formula & space group & theory & swelling on filling with H [%] & mean binding energy of H in the voids [eV] & energy above rivals once filled with H [meV per atom] & volume that each H atom adds [Å³] \\
\hline
Co6Sn2B & Fm-3m & DFT (r2SCAN) & 1.7 & 0.39 & 98 & 1.79 \\